DFT results

Task: estimate the r2SCAN result for cubic Mn4Ni5Sb4 (manganese nickel antimonide) (P-43m, No. 215).
Answer: density 7.95 g/cm³, energy above competing phases 47 meV/atom, cohesive energy 3.87 eV/atom and states at Fermi level 0.54 per eV per atom

Task: estimate the r2SCAN+rVV10 result for TlBiF8 (P1).
Answer: net moment 0.00 μB per atom